DFT results

Within r²SCAN, MoCu3RuNi3 (Cm) is found to have an energy of formation of 0.16 eV/atom. Within GGA-PBEsol, trigonal Cu1 F6 Mo1 (No. 147) is found to have an energy of formation of -1.90 eV/atom. Within MACE-MPA-0 (machine-learned potential), monoclinic Ca2 Hf1 N3 P1 Sn1 (No. 6) is found to have an energy of formation of -0.83 eV/atom. tetragonal Au1 Ga6 Sr1 (No. 123) was studied in MACE-MPA-0 (machine-learned potential), where its energy of formation equals -0.37 eV/atom. Within GGA-PBEsol, rhombohedral ordered Sn<sub>2.5</sub>Si<sub>0.5</sub>N<sub>4</sub> (No. 166) is found to have an energy of formation of -0.06 eV/atom. rhombohedral F1 H4 Na5 (No. 166) was studied in GGA-PBEsol, where its energy of formation equals -0.71 eV/atom. BaIrAlO6 (P-31c) was studied in r²SCAN, where its energy of formation equals -1.95 eV/atom. Within r²SCAN, orthorhombic ordered YSe<sub>0.25</sub>S<sub>0.75</sub> (No. 65) is found to have an energy of formation of -2.22 eV/atom. Within OFR2, tetragonal Ca3 O7 Ti2 (No. 139) is found to have an energy of formation of -3.21 eV/atom. Measurements on Ca3 O7 Ti2 (Cmc21) find a formation enthalpy of -3999.1 kJ/mol, or -3.454 eV/atom (298 K). monoclinic P4 Pd1 Sn3 (No. 7) was studied in SevenNet-l3i5 (machine-learned potential), where its energy of formation equals -0.08 eV/atom. Within TM, trigonal Al3 As2 Sb1 (No. 164) (P3m1-type order, 33% pairs of dissimilar atoms) is found to have an energy of formation of -0.13 eV/atom. Within MACE-MPA-0 (machine-learned potential), BaLi2SiS3Se (P1) is found to have an energy of formation of -1.34 eV/atom.